formula; system; theory; remark; result
calcium–cesium neutral-atom pair in isolation; lowest state found, E(AB) − E(A) − E(B); scalar-relativistic Hartree-Fock; not checked against measurements; "interaction energy (3.25 Å apart) 1.038 eV; interaction energy (3.5 Å apart) 0.722 eV; interaction energy (3.75 Å apart) 0.475 eV; interaction energy (4 Å apart) 0.262 eV"
chlorine–barium neutral-atom pair in isolation; lowest state found, E(AB) − E(A) − E(B); scalar-relativistic CCSD(T); not checked against measurements; "interaction energy (0.4 Å apart) 3038.9 eV; interaction energy (0.45 Å apart) 2215.1 eV; interaction energy (0.5 Å apart) 1662.8 eV; interaction energy (0.6 Å apart) 966.2 eV; interaction energy (0.7 Å apart) 586.1 eV; interaction energy (0.8 Å apart) 382.0 eV"
an isolated pair of neutral Kr and Hg atoms; lowest electronic state found, relative to the separate atoms; scalar-relativistic ωB97M-V; not checked against measurements; "interaction energy (0.8 Å apart) 650.4 eV; interaction energy (0.9 Å apart) 402.0 eV; interaction energy (1 Å apart) 252.6 eV; interaction energy (1.1 Å apart) 162.3 eV; interaction energy (1.2 Å apart) 106.7 eV; interaction energy (1.3 Å apart) 71.57 eV"
nitrogen–calcium neutral-atom pair in isolation; lowest state found, E(AB) − E(A) − E(B); scalar-relativistic ωB97M-V; not checked against measurements; "interaction energy (0.9 Å apart) 39.73 eV; interaction energy (1 Å apart) 22.97 eV; interaction energy (1.1 Å apart) 13.50 eV; interaction energy (1.2 Å apart) 8.014 eV; interaction energy (1.3 Å apart) 4.625 eV; interaction energy (1.4 Å apart) 2.365 eV"
neon–thallium neutral-atom pair in isolation; lowest state found, E(AB) − E(A) − E(B); scalar-relativistic Hartree-Fock; "not checked against measurements; lacks spin-orbit coupling, which matters here"; "interaction energy (2.6 Å apart) 0.287 eV; interaction energy (2.8 Å apart) 0.152 eV; interaction energy (3 Å apart) 0.081 eV"
beryllium–phosphorus neutral-atom pair in isolation; lowest state found, E(AB) − E(A) − E(B); scalar-relativistic ωB97M-V; not checked against measurements; "interaction energy (0.07 Å apart) 7858.3 eV; interaction energy (0.1 Å apart) 4683.3 eV; interaction energy (0.125 Å apart) 3295.6 eV; interaction energy (0.15 Å apart) 2437.3 eV; interaction energy (0.2 Å apart) 1485.5 eV; interaction energy (0.25 Å apart) 997.5 eV"
hydrogen–germanium neutral-atom pair in isolation; lowest state found, E(AB) − E(A) − E(B); scalar-relativistic CCSD(T); not checked against measurements; "interaction energy (1.2 Å apart) -1.032 eV; interaction energy (1.3 Å apart) -2.044 eV"
chlorine–copper neutral-atom pair in isolation; lowest state found, E(AB) − E(A) − E(B); scalar-relativistic CCSD(T); not checked against measurements; "interaction energy (1.1 Å apart) 37.11 eV; interaction energy (1.2 Å apart) 22.46 eV; interaction energy (1.3 Å apart) 12.74 eV; interaction energy (1.4 Å apart) 6.310 eV; interaction energy (1.5 Å apart) 2.139 eV; interaction energy (1.6 Å apart) -0.499 eV"
technetium–tellurium neutral-atom pair in isolation; lowest state found, E(AB) − E(A) − E(B); scalar-relativistic r2SCAN; "not checked against measurements; r2SCAN's free Tc atom has a configuration that isn't the lowest in CCSD(T)"; "interaction energy (1.1 Å apart) 170.3 eV; interaction energy (1.2 Å apart) 112.7 eV; interaction energy (1.3 Å apart) 74.54 eV; interaction energy (1.4 Å apart) 48.75 eV; interaction energy (1.5 Å apart) 31.37 eV; interaction energy (1.6 Å apart) 19.29 eV"
an isolated pair of neutral Se and Ir atoms; lowest electronic state found, relative to the separate atoms; scalar-relativistic CCSD(T); "not checked against measurements; lacks spin-orbit coupling, which matters here"; "interaction energy (1.1 Å apart) 129.0 eV; interaction energy (1.2 Å apart) 79.24 eV; interaction energy (1.3 Å apart) 47.91 eV; interaction energy (1.4 Å apart) 28.11 eV; interaction energy (1.5 Å apart) 15.52 eV; interaction energy (1.6 Å apart) 7.557 eV"
tin–xenon neutral-atom pair in isolation; lowest state found, E(AB) − E(A) − E(B); scalar-relativistic CCSD(T); not checked against measurements; "interaction energy (1.4 Å apart) 67.35 eV; interaction energy (1.5 Å apart) 47.66 eV; interaction energy (1.6 Å apart) 33.90 eV; interaction energy (1.8 Å apart) 17.17 eV; interaction energy (2 Å apart) 8.615 eV; interaction energy (2.2 Å apart) 4.247 eV"
an isolated pair of neutral Cl and Zn atoms; lowest electronic state found, relative to the separate atoms; scalar-relativistic r2SCAN; not checked against measurements; "interaction energy (1.8 Å apart) -1.283 eV; interaction energy (2 Å apart) -2.302 eV"